First-principles data

At the HISS+SOC level, a (311) film of AuAl2 (about 13 Å thick, with Sn for the outermost Al) shows a work function of 4.8 eV.
At the LDA level, the (010) surface of Sc2Cr2CSi2 (space group C2/m) (8.6 Å film) shows a work function of 3.8 eV.
According to HSE06, the tetragonal VPd5Au2 (100) surface (space group I4/mmm) (7.9 Å thick film) (remark: doubtful) has a work function of 5.0 eV.
According to HSE12, the (100) surface of Ti2Ni2CuAl5 (space group P4/mbm) (8.7 Å film) (remark: doubtful) has a work function of 4.5 eV.
At the r2SCAN level, the (100) surface of TiNbSi4 (space group C2/m) (13.6 Å film) shows a work function of 4.3 eV.
At the PBEsol level, the rhombohedral In3Se (11-20) surface (space group R-3m) (5.9 Å thick film) shows a work function of 4.0 eV.
At the r2SCAN level, the orthorhombic Ti2Cu3Al (100) surface (space group Cmmm) (6.2 Å thick film) (remark: doubtful) shows a work function of 4.3 eV.
According to r2SCAN, the (11-20) surface of SnC (space group R-3m) (7.1 Å film) has a work function of 4.1 eV.
According to HSE06, the (10-10) surface of Ba2CuZn (space group P63/mmc) (3.9 Å film) has a work function of 2.7 eV.
According to TASK, the tetragonal TiTaNiAu (110) surface (space group P4mm) (9.0 Å thick film) has a work function of 4.1 eV.
According to PBEsol, the hexagonal SrAuAs (11-20) surface (space group P63/mmc) (11.1 Å thick film) has a work function of 3.8 eV.
At the rMS-RPBEl level, a (11-20) thin film of HfTe (about 7 Å thick, with sulfur in place of the outermost tellurium) shows a work function of 3.2 eV.
At the r2SCAN level, the tetragonal WMo2O6 (100) surface (space group P42/mnm) (9.8 Å thick film) shows a work function of 6.1 eV.
At the r2SCAN level, the tetragonal NbSn2 (001) surface (space group I4/mmm) (18.5 Å thick film) shows a work function of 4.0 eV.
According to PBEsol, the orthorhombic CdVO3 (100) surface (space group Pnma) (7.1 Å thick film) has a work function of 3.5 eV.
According to HSE06, the (110) surface of Ta3VW4 (space group P4/mmm) (9.0 Å film) has a work function of 4.9 eV.
According to PBEsol, the (100) surface of Y5InTe4 (space group I4/m) (9.6 Å film) has a work function of 3.2 eV.
At the HSE06 level, the trigonal Pd2Ag7 (0001) surface (space group P-31m) (6.9 Å thick film) shows a work function of 4.4 eV.
According to r2SCAN, the hexagonal CaMg3Cu3 (0001) surface (space group P63/m) (4.2 Å thick film) has a work function of 2.8 eV.
At the r2SCAN level, a (001) film of Ni2Al5 (about 10 Å thick) shows a work function of 4.5 eV.
According to HISS, the tetragonal La5Ag4Cu (110) surface (space group P4/mmm) (10.4 Å thick film) has a work function of 2.9 eV.
At the LDA level, the orthorhombic TiAl (010) surface (space group Pmma) (17.4 Å thick film) shows a work function of 4.2 eV.
At the r2SCAN level, the orthorhombic MoPt3 (110) surface (space group Pmmm) (4.5 Å thick film) shows a work function of 5.4 eV.
At the PBEsol level, the hexagonal NiCu3 (11-20) surface (space group P-6m2) (3.7 Å thick film) shows a work function of 4.6 eV.
According to PBEsol+SOC, the orthorhombic HfMoO4 (100) surface (space group Cmmm) (6.7 Å thick film) (remark: doubtful) has a work function of 4.8 eV.
According to PBEsol, a free-standing 2D crystal of orthorhombic ordered Ge0.4Si0.6C (space group Imm2) (2-layer slab) (remark: doubtful) has a work function of 4.5 eV.
At the r2SCAN level, the (001) surface of Mo3Pd2N (space group P4132) (6.8 Å film) shows a work function of 4.4 eV.
At the HSE06 level, the monoclinic Ca3YHf2As6 (010) surface (space group C2/m) (5.9 Å thick film) shows a work function of 4.5 eV.
According to rVV10, the (10-10) surface of HgBi2 (space group P-3m1) (7.8 Å film) (remark: doubtful) has a work function of 4.3 eV.
At the AM05 level, the hexagonal Ta2Ni3Zn (10-10) surface (space group P63/mmc) (8.4 Å thick film) shows a work function of 4.0 eV.
According to r2SCAN+rVV10, the (100) surface of LaRhNiSnSb (space group P4/nmm) (8.8 Å film) has a work function of 4.0 eV.
At the BEEF-vdW level, the orthorhombic La2RhSn4 (110) surface (space group Amm2) (6.5 Å thick film) shows a work function of 3.9 eV.